Simulation summary

| Crystal | Case | Theory | Remark | Result |
|---|---|---|---|---|
| pristine W(110) | tetrakis(tert-butoxo)hafnium adsorbed on a full inhibitor layer of butylphosphonic acid (bound by BuPO3H2 → PC4H10O3* + ½ H2; 5.4 per nm²), 10 Pa gas pressure, 1.48 nm² cell | transition-state theory on rev-vdW-DF2//r2SCAN+rVV10 | not checked against measurements; with estimated vibrations | log10 of the equilibrium fractional coverage by the intact molecule, ignoring reactions (250 °C) -10.8 |
| amorphous TiO2 with 4.1 OH/nm² | bis(ethylcyclopentadienyl)ruthenium adsorbed on a full inhibitor layer of ethanol (bound by EtOH + OH* → C2H5O* + H2O; 4.1 per nm²), less one molecule per cell,, 10 Pa gas pressure, 1.46 nm² cell | transition-state theory on rev-vdW-DF2//r2SCAN+rVV10 | not checked against measurements; one patch of a glass that a learned potential made; with estimated vibrations | log10 of the equilibrium fractional coverage by the intact molecule, ignoring reactions (250 °C) -8.7 |
| amorphous Si3N4, surface groups: 4.3 NH2/nm² + 4.3 NH/nm² | methoxo(methyl)bis(methylcyclopentadienyl)hafnium adsorbed on a full inhibitor layer of butanal (bound by butanal → C4H8O*; 0.9 per nm²), 10 Pa gas pressure, 1.16 nm² cell | transition-state theory on optB88-vdW//r2SCAN+rVV10 | not checked against measurements; one patch of a glass that a learned potential made; the slab has a lower form; with estimated vibrations | log10 of the equilibrium fractional coverage by the intact molecule, ignoring reactions (250 °C) -2.3 |
| amorphous MoO3 slab with a surface OH density of 4.1 per nm², modeling the native oxide on molybdenum | tricarbonyl(1,3-cyclohexadiene)ruthenium adsorbed, 10 Pa gas pressure, 1.46 nm² cell | transition-state theory on r2SCAN+rVV10 | not checked against measurements; an electron probably moves on adsorption; one patch of a glass that a learned potential made | log10 of the equilibrium fractional coverage by the intact molecule, ignoring reactions (250 °C) -5.4 |
| amorphous SiO2 with a methylated surface, used as a model of SiOCH, having 2.8 Si-CH3 and 1.4 OH per square nanometer | PCl3 adsorbed, 10 Pa gas pressure, 1.45 nm² cell | transition-state theory on rev-vdW-DF2//r2SCAN+rVV10 | not checked against measurements; one patch of a glass that a learned potential made; the slab may have a lower form | log10 of the equilibrium fractional coverage by the intact molecule, ignoring reactions (250 °C) -8.3 |
| amorphous Al2O3 with 7.2 OH per nm² | MoO2Cl2 adsorbed on a full inhibitor layer of methanesulfonic acid (bound by MeSO3H + OH* → CH3SO3* + H2O; 3.6 per nm²), less one molecule per cell,, 1.11 nm² cell, gas at 10 Pa | transition-state theory on rev-vdW-DF2//r2SCAN+rVV10 | not checked against measurements; one patch of a glass that a learned potential made; the slab has a lower form; with estimated vibrations | log10 of the equilibrium fractional coverage by the intact molecule, ignoring reactions (400 °C) -5.7 |
| bare Ru(0001) | (2,4-dimethylpentadienyl)(ethylcyclopentadienyl)ruthenium adsorbed on a full inhibitor layer of 3-hexyne (bound by hexyne → C6H9* + ½ H2; 3.2 per nm²), 1.57 nm² cell, gas at 10 Pa | transition-state theory on rev-vdW-DF2//r2SCAN+rVV10 | not checked against measurements; with estimated vibrations | log10 of the equilibrium fractional coverage by the intact molecule, ignoring reactions (250 °C) -10.0 |
| amorphous HfO2 with 6.7 F per nm² | (dimethylamino)trimethylsilane adsorbed, 1.19 nm² cell, gas at 10 Pa | transition-state theory on optB88-vdW//r2SCAN+rVV10 | not checked against measurements; one patch of a glass that a learned potential made; the slab has a lower form | log10 of the equilibrium fractional coverage by the intact molecule, ignoring reactions (250 °C) -1.3 |
| pristine Cu(111) | tetrakis(dimethylamido)hafnium adsorbed on a full inhibitor layer of thiophene (bound by thiophene → C4H3S* + ½ H2; 4.7 per nm²), 10 Pa gas pressure, 1.48 nm² cell | transition-state theory on optB88-vdW//r2SCAN+rVV10 | not checked against measurements; with estimated vibrations | log10 of the equilibrium fractional coverage by the intact molecule, ignoring reactions (250 °C) -9.1 |
| hydroxylated monoclinic ZrO2(-111), with 4.5 bridging OH per nm², carrying the product of O-H* + RuCp2 → O-Ru(C5H5)* + CpH | H2 adsorbed, 1.33 nm² cell, gas at 10 Pa | transition-state theory on optB88-vdW//r2SCAN+rVV10 | not checked against measurements; the precursor's own reaction is doubtful | log10 of the equilibrium fractional coverage by the intact molecule, ignoring reactions (250 °C) -8.6 |
| bare Mo(110) | Mo(C6H6)2 adsorbed, 1.12 nm² cell, gas at 10 Pa | transition-state theory on rev-vdW-DF2//r2SCAN+rVV10 | this method missed its lab check on desorption; a structure isn't fully relaxed; crowded by its periodic images; the adsorbed molecule has a nearly broken bond | log10 of the equilibrium fractional coverage by the intact molecule, ignoring reactions (250 °C) 0.0 |
| pristine (100) surface of TiN | MoO2Cl2 adsorbed on a full inhibitor layer of benzenethiol (bound by PhSH → C6H5S* + ½ H2; 2.8 per nm²), less one molecule per cell,, 10 Pa gas pressure, 1.78 nm² cell | transition-state theory on optB88-vdW//r2SCAN+rVV10 | not checked against measurements; its electronic state is in doubt; with estimated vibrations | log10 of the equilibrium fractional coverage by the intact molecule, ignoring reactions (400 °C) 0.0 |
| pristine Pt(111) | (dimethylamino)trimethylsilane adsorbed, 10 Pa gas pressure, 1.07 nm² cell | transition-state theory on rev-vdW-DF2//r2SCAN+rVV10 | this method missed its lab check on desorption; its electronic state is in doubt | log10 of the equilibrium fractional coverage by the intact molecule, ignoring reactions (250 °C) -3.4 |
| H-terminated Si(100)-(2×1), one H per surface dimer atom | tricarbonyl(trimethylenemethane)ruthenium adsorbed on a full inhibitor layer of butylphosphonic acid (bound by BuPO3H2 + H* → PC4H10O3* + H2; 5.1 per nm²), 10 Pa gas pressure, 1.18 nm² cell | transition-state theory on HSE06-D3(BJ)//r2SCAN+rVV10 | not checked against measurements; with estimated vibrations | log10 of the equilibrium fractional coverage by the intact molecule, ignoring reactions (250 °C) -9.3 |
| bare cubic TaN(100), distorted | butylphosphonic acid adsorbed, 10 Pa gas pressure, 1.54 nm² cell | transition-state theory on r2SCAN+rVV10 | not checked against measurements; a structure isn't fully relaxed; the adsorbed molecule has all but reacted; the ideal slab's distortion is peculiar to this cell | log10 of the equilibrium fractional coverage by the intact molecule, ignoring reactions (250 °C) 0.0 |
| amorphous Ta2O5 with 4.7 OH/nm² | bis(cyclopentadienyl)dimethylhafnium adsorbed, 10 Pa gas pressure, 1.27 nm² cell | transition-state theory on r2SCAN+rVV10 | not checked against measurements; one patch of a glass that a learned potential made; the slab has a lower form | log10 of the equilibrium fractional coverage by the intact molecule, ignoring reactions (250 °C) -2.5 |